[Boltzmann equation in PET-MAD, on a structure that the potential relaxed and DFT didn't] Na2BeF4 (R-3), temperature: 300: average phonon linewidth-to-frequency ratio at room temperature from the Boltzmann transport equation with a machine-learned interatomic potential = 9.4 %
[Boltzmann equation in PET-MAD, on a structure that the potential relaxed and DFT didn't] BaTe2O5 (P21/c), temperature: 300: average phonon linewidth-to-frequency ratio at room temperature from the Boltzmann transport equation with a machine-learned interatomic potential = 8.7 %
[Boltzmann equation in PET-MAD, on a structure that the potential relaxed and DFT didn't] filled skutterudite ThRu₄P₁₂, temperature: 300: average phonon linewidth-to-frequency ratio at room temperature from the Boltzmann transport equation with a machine-learned interatomic potential = 0.8 %, relative contribution of four-phonon processes to the scattering of heat-carrying modes at room temperature, from the Boltzmann transport equation with a machine-learned potential = 9 %
[Boltzmann equation in PET-MAD, on a structure that the potential relaxed and DFT didn't] Cs₃NaSiO₄ (P2₁2₁2₁), temperature: 300: average phonon linewidth-to-frequency ratio at room temperature from the Boltzmann transport equation with a machine-learned interatomic potential = 10.1 %